First-principles data

We ran PBEsol on the thulium cobalt germanide TmCo2Ge2 (I4/mmm, No. 139) and found that its N(E) within ~0.2 eV of EF is 1.969 states/eV per atom, its spin polarization ratio near the Fermi energy is -73.49 % and its largest atomic spin magnetic moment is 1.378 Bohr magnetons.
When the (11-20) surface of ZrPdSn (P63/mmc) (9.3 Å film) is calculated with r2SCAN, the N(E) within ~0.2 eV of EF is 0.716 states/eV per atom.
When the (110) surface of Ba2SrMg (P4/mmm) (15.3 Å film) is calculated with MS0, the N(E) within ~0.2 eV of EF is 1.251 states/eV per atom.
We ran r2SCAN+rVV10 on the (001) surface of CaNi4Sn6 (I-42m) (4.7 Å film) and found that its N(E) within ~0.2 eV of EF is 0.655 states/eV per atom.
We ran HSE06 on MgAgBi (F-43m) and found that its N(E) within ~0.2 eV of EF is 0.170 states/eV per atom and its average Fermi velocity is 8.833 10⁵ m/s.
We ran HSE06 on the (001) surface of Sr3ZnIn (Cmcm) (5.6 Å film) and found that its N(E) within ~0.2 eV of EF is 0.587 states/eV per atom.
When the (100) surface of Mn5Ge (Cmmm) (5.6 Å film) is calculated with HSE06, the N(E) within ~0.2 eV of EF is 0.320 states/eV per atom, the spin polarization ratio near the Fermi energy is -17.22 % and the largest atomic spin magnetic moment is 4.123 Bohr magnetons.
When the In-Sn compound InSn (P-6m2, No. 187) is calculated with rVV10, the N(E) within ~0.2 eV of EF is 0.488 states/eV per atom and the average Fermi velocity is 12.43 10⁵ m/s.
When SrMg2In6 (Immm) is calculated with HSE06, the N(E) within ~0.2 eV of EF is 0.299 states/eV per atom.
When the (110) surface plane of Au-Cu compound AuCu2 (I4/mmm, No. 139) (10.8 Å thick film) is calculated with HISS+SOC, the N(E) within ~0.2 eV of EF is 0.232 states/eV per atom.
When a (001) slab of lanthanum platinum phosphide La3Pt3P2 (thickness ≈ 8 Å, indices referred to the ordered cell, Au substituted for the outermost Pt) is calculated with HSE06, the N(E) within ~0.2 eV of EF is 0.364 states/eV per atom.
When the Ti-Ta-Ni compound Ti2TaNi (P4/mmm, No. 123) is calculated with r2SCAN+rVV10, the N(E) within ~0.2 eV of EF is 0.823 states/eV per atom and the average Fermi velocity is 2.731 10⁵ m/s.